| formula | theory | compression modulus [GPa] | measured |
|---|---|---|---|
| YAP (YAlO3) | B3LYP | 201 | bulk modulus 200.4 GPa |